When trigonal LaH6P3O12 in #143 is calculated with DFT (PBEsol), the computed largest Eg near the Fermi energy is 5.164 eV and the computed energy gap between occupied and unoccupied states is 5.164 eV.